Nb3CAs (space group Cmcm)
functional: PET-OMAD-S (machine-learned potential)
shear modulus (Hill average): 76.79 GPa
Young's modulus (Hill average): 202.6 GPa
Poisson's ratio (Hill average): 0.319
longitudinal speed of sound in a polycrystal: 5.881 km/s
transverse speed of sound in a polycrystal: 3.033 km/s
elastic Debye temperature: 414.2 K

PtPd2Sn (space group P4/mmm)
functional: PET-MAD-S 1.6 (machine-learned potential)
shear modulus (Hill average): 55.10 GPa
Young's modulus (Hill average): 146.8 GPa
highest zone-centre vibration of the computed cell: 200.8 cm⁻¹
Poisson's ratio (Hill average): 0.332
longitudinal speed of sound in a polycrystal: 4.018 km/s
transverse speed of sound in a polycrystal: 2.014 km/s